Compound	Case	Functional	Remark	Core-level Ga 2p3/2 binding-energy shift (relative to the substrate's own line) [eV]
bare β-Ga2O3(010)	surface Ga atom (bonded to 3 O, and to N of the adsorbate; 0.2 Å below the adsorbate-free surface's top heavy atom; one of 3 alike) beside intact adsorbed HfCp(NMe2)3, coverage 0.73 per nm²	HSE06 ΔSCF on r2SCAN+rVV10 geometries	its lab check passed, but had no case like this; the surface is metastable, as it has a lower form; partly dissociated, with a bond stretched by over 18%; a bond of the surface opens	-0.14